- (11-20) SrPdP surface [P-6m2, hexagonal], 8.2 Å film: MS-PBEl DOS near E_F (about ±0.2 eV) 0.624 states/eV per atom
- ScZr5Zn4 [P4/mmm, tetragonal]: r2SCAN DOS near E_F (about ±0.2 eV) 0.654 states/eV per atom
- (110) WRh8 surface [I4/mmm, tetragonal], 11.4 Å film: rev-vdW-DF2 DOS near E_F (about ±0.2 eV) 1.187 states/eV per atom
- (110) WNi2Cu surface [P4/mmm, tetragonal], 5.6 Å film: PBEsol DOS near E_F (about ±0.2 eV) 0.638 states/eV per atom
- BaSr2Ag6 [P6/mmm], (10-10) surface, 21.4 Å film: LDA DOS near E_F (about ±0.2 eV) 0.364 states/eV per atom
- La3Au2As4 [C2/m], (010) surface, 8.4 Å film: r2SCAN DOS near E_F (about ±0.2 eV) 0.297 states/eV per atom
- (110) Hf5NbRh4 surface [P4/mmm, tetragonal], 4.7 Å film: HSE06 DOS near E_F (about ±0.2 eV) 0.617 states/eV per atom
- Y2CuSe [Cmcm]: LDA DOS near E_F (about ±0.2 eV) 0.656 states/eV per atom
- (10-10) Sr2PtIn6 surface [P-3m1, trigonal], 11.2 Å film: rev-vdW-DF2 (remark: doubtful) DOS near E_F (about ±0.2 eV) 0.460 states/eV per atom
- Ru2CoCuAl4, (110)-oriented film, about 8 Å thick, with Ni for the outermost Al: HSE06 DOS near E_F (about ±0.2 eV) 0.270 states/eV per atom, spin polarization near E_F -20.87 %, largest atomic spin magnetic moment 1.931 Bohr magnetons
- Ba2In3Bi2, (100) film, about 12 Å thick (on the ordered crystal's own axes), with As for the outermost Bi: PBEsol (remark: doubtful) DOS near E_F (about ±0.2 eV) 0.405 states/eV per atom
- (100) U2Pt2In surface [P4/mbm, tetragonal], 7.7 Å film: HSE06 (remark: not the ground state) DOS near E_F (about ±0.2 eV) 0.648 states/eV per atom, spin polarization near E_F 16.71 %, largest atomic spin magnetic moment 2.585 Bohr magnetons
- Ce2O2S [P-3m1]: r2SCAN DOS near E_F (about ±0.2 eV) 2.296 states/eV per atom, spin polarization near E_F 95.77 %, largest atomic spin magnetic moment 0.795 Bohr magnetons
- CaLaPt4In2 [P-6m2]: r²SCAN+SOC DOS near E_F (about ±0.2 eV) 0.405 states/eV per atom
- (101) La9Ga4 surface [I4/m, tetragonal], 14.0 Å film: HSE06 DOS near E_F (about ±0.2 eV) 0.833 states/eV per atom
- TiV2, (10-10)-oriented film, about 13 Å thick: r2SCAN DOS near E_F (about ±0.2 eV) 1.674 states/eV per atom
- K2NaZnF6, (110)-oriented film, about 9 Å thick, with Br for the outermost F: PBEsol+D3(BJ) DOS near E_F (about ±0.2 eV) 0.090 states/eV per atom
- YZn2Ge2 [Cmcm, orthorhombic]: r²SCAN+SOC DOS near E_F (about ±0.2 eV) 0.281 states/eV per atom
- (100) V2TaNb2C5 surface [C2/m, monoclinic], 13.3 Å film: r2SCAN DOS near E_F (about ±0.2 eV) 0.345 states/eV per atom
- (100) Y2Rh2Zn surface [C2/c, monoclinic], 4.8 Å film: r2SCAN DOS near E_F (about ±0.2 eV) 0.659 states/eV per atom
- (11-20) VMoMnFeAl surface [R3m, rhombohedral], 4.1 Å film: LDA DOS near E_F (about ±0.2 eV) 1.221 states/eV per atom
- (10-10) Y3PdZn3Si2 surface [P-62m, hexagonal], 11.7 Å film: LDA DOS near E_F (about ±0.2 eV) 0.537 states/eV per atom
- Mg3Y3Ir2Au, (10-10)-oriented film, about 13 Å thick (on the ordered crystal's own axes): BLYP DOS near E_F (about ±0.2 eV) 0.611 states/eV per atom
- Ti4AgZn, (110)-oriented film, about 8 Å thick, with Cu for the outermost Ag: PBEsol DOS near E_F (about ±0.2 eV) 0.995 states/eV per atom, spin polarization near E_F 15.51 %, largest atomic spin magnetic moment 0.832 Bohr magnetons
- Sc4SiPS2, (100)-oriented film, about 10 Å thick: HSE06 (remark: doubtful) DOS near E_F (about ±0.2 eV) 0.213 states/eV per atom
- (11-20) Zr2PbC MAX phase surface, 8.4 Å film: HSEsol DOS near E_F (about ±0.2 eV) 0.396 states/eV per atom
- Sr2Ag6In [P-3m1]: r2SCAN (remark: doubtful) DOS near E_F (about ±0.2 eV) 0.459 states/eV per atom
- (001) TiNbAu surface [P4/nmm, tetragonal], 9.2 Å film: r²SCAN+SOC DOS near E_F (about ±0.2 eV) 1.109 states/eV per atom
- (100) Zr2Ni2Sn surface [P42/mnm, tetragonal], 10.5 Å film: HSE06 DOS near E_F (about ±0.2 eV) 0.515 states/eV per atom
- (100) Hf2TiN surface [Immm, orthorhombic], 11.3 Å film: HSE06 DOS near E_F (about ±0.2 eV) 0.655 states/eV per atom
- SrPd2P4 [I4/mmm]: HSE06 DOS near E_F (about ±0.2 eV) 0.076 states/eV per atom
- (11-20) MoNi2Si3 surface [R3m, rhombohedral], 3.7 Å film: r2SCAN DOS near E_F (about ±0.2 eV) 0.577 states/eV per atom